We ran r2SCAN on tetragonal Zr₄Co₄Si₇ (I4/mmm) and found that its shear modulus is 127 GPa, its Young's modulus is 311 GPa, its Poisson ratio is 0.22, its density is 6.33 g/cm³, its hydrostatic bulk modulus is 188 GPa and its universal anisotropy index is 0.07.
We ran r2SCAN on orthorhombic Y₂Rh₂In (Immm) and found that its shear modulus is 33.8 GPa, its Young's modulus is 91.9 GPa, its Poisson ratio is 0.36, its density is 7.79 g/cm³, its hydrostatic bulk modulus is 107 GPa and its universal anisotropy index is 0.56.
We ran r2SCAN+rVV10 on orthorhombic Cu₂CdSnTe₂Se₂ (Fmm2) and found that its shear modulus is 20.5 GPa, its Young's modulus is 54.9 GPa, its Poisson ratio is 0.34, its density is 5.95 g/cm³, its hydrostatic bulk modulus is 56.6 GPa and its universal anisotropy index is 0.90.
We ran r2SCAN+rVV10 on monoclinic Ba₃Pd₂Sb₄ (C2/m) and found that its shear modulus is 23.8 GPa, its Young's modulus is 61.8 GPa, its Poisson ratio is 0.30, its density is 6.57 g/cm³, its hydrostatic bulk modulus is 47.7 GPa and its universal anisotropy index is 0.35.